According to r²SCAN, rutile-type rhodium dioxide (uniaxial strain ∥ [110]: +2.25%) has a DOS near EF (about ±0.2 eV) of 0.612 states/eV per atom. At the PBEsol level, HfCrN2 (space group P-6m2) shows a DOS near EF (about ±0.2 eV) of 0.522 states/eV per atom, a spin polarization near the Fermi level of 30.33 %, a modulus of rigidity (Hill average) of 67.13 GPa, a Hill-averaged Young's modulus of 185.3 GPa, an elastic tensor component C11 of 430.1 GPa and an elastic tensor component C12 of 134.9 GPa. At the PBE level, MoSiC₂ (space group P6₃mc) ((0001) biaxial strain, ε = +2%) (remark: doubtful) shows a DOS near EF (about ±0.2 eV) of 0.344 states/eV per atom. At the LDA level, NiCoTe₂ (space group P-3m1) shows a DOS near EF (about ±0.2 eV) of 0.797 states/eV per atom and an avg. Fermi velocity vF of 3.341 10⁵ m/s. At the PBEsol level, ordered Ta₀.₂Nb₀.₈N (space group P-6m2) shows a DOS near EF (about ±0.2 eV) of 0.105 states/eV per atom. According to PBE, CuSrP (space group P6₃/mmc) has a DOS near EF (about ±0.2 eV) of 0.106 states/eV per atom. According to PBE, GaZn₃N (space group Pm-3m) has a DOS near EF (about ±0.2 eV) of 0.478 states/eV per atom. At the LDA level, a sheet of TaTe2 shows a DOS near EF (about ±0.2 eV) of 1.049 states/eV per atom and an average in-plane Young's modulus of the sheet of 63.20 N/m. According to PBE+D3(BJ), HfTaS3Se (space group P3m1) (-1.5% uniaxial strain along [1-100]) has a DOS near EF (about ±0.2 eV) of 0.357 states/eV per atom, an energy difference ΔE with respect to the unstrained lattice of 1.957 meV atom⁻¹ and a uniaxial normal stress (compression negative) of -2.095 GPa. At the PBE+D3(BJ) level, TaGaF5 (space group Immm) shows a DOS near EF (about ±0.2 eV) of 0.672 states/eV per atom. At the PBE level, lanthanum hexaboride (space group Pm-3m) (shear strain of +1.5% between the [110] and [001] directions) shows a DOS near EF (about ±0.2 eV) of 0.136 states/eV per atom, an energy difference ΔE with respect to the unstrained lattice of 0.687 meV atom⁻¹ and a shear stress of 1.397 GPa. According to PBE, a sheet of SnMoSe4 (+2.4% uniaxial strain in its plane, at right angles to a shortest lattice vector) has a DOS near EF (about ±0.2 eV) of 0.338 states/eV per atom and a uniaxial stress (tension positive) of 1.186 N/m. According to r²SCAN, TiNb₃N₄ (space group P-6m2) (lattice parameters set to Nb₃VN₄ values) has a DOS near EF (about ±0.2 eV) of 0.310 states/eV per atom. According to WC, Ni₃Ir₃GeSi₂ (space group P-6) ((0001) biaxial strain, ε = -2.25%) has a DOS near EF (about ±0.2 eV) of 0.551 states/eV per atom. According to PBEsol, Sr2HfFeO6 (space group P4/mmm) (on the lattice of Sr2RuFeO6) has a DOS near EF (about ±0.2 eV) of 0.301 states/eV per atom, a spin polarization near the Fermi level of -86.09 % and a maximum atom-resolved spin moment of 2.240 Bohr magnetons. At the PBEsol level, Pb₂CGe (space group P3m1) shows a DOS near EF (about ±0.2 eV) of 0.413 states/eV per atom. According to PBEsol, BaCaNb2O6 (space group P4/mmm) (on the lattice of SrCaNb2O6) (remark: doubtful) has a DOS near EF (about ±0.2 eV) of 0.239 states/eV per atom. At the r²SCAN level, SnBi₂PbO₆ (space group P4/mmm) shows a DOS near EF (about ±0.2 eV) of 0.150 states/eV per atom. At the PBEsol level, GeGa₂Te₄ (space group I-4m2) (4 GPa) (remark: doubtful) shows a DOS near EF (about ±0.2 eV) of 0.468 states/eV per atom. According to PBEsol, GeScInSe₄ (space group I-4m2) ((001) biaxial strain, ε = +1%) has a DOS near EF (about ±0.2 eV) of 0.215 states/eV per atom, an energy difference ΔE with respect to the unstrained lattice of 2.018 meV atom⁻¹ and a mean in-plane stress (negative in compression) of 1.435 GPa. According to LDA, Hf₂CB (space group R-3m) has a DOS near EF (about ±0.2 eV) of 0.382 states/eV per atom and an avg. Fermi velocity vF of 5.962 10⁵ m/s. At the PBE+D3 level, copper gallium oxide (space group P3m1) (remark: doubtful: the average over energy may be far from the value at the Fermi level itself, and can even change the other way) shows a DOS near EF (about ±0.2 eV) of 0.407 states/eV per atom. According to PBE, B₃InP₄ (space group P-4m2) has a DOS near EF (about ±0.2 eV) of 0.049 states/eV per atom. According to LDA, Sn₂NiCoCu₄ (space group Amm2) has a DOS near EF (about ±0.2 eV) of 0.569 states/eV per atom. At the PBEsol level, B2 ZnY (space group Pm-3m) shows a DOS near EF (about ±0.2 eV) of 1.161 states/eV per atom and an avg. Fermi velocity vF of 2.862 10⁵ m/s.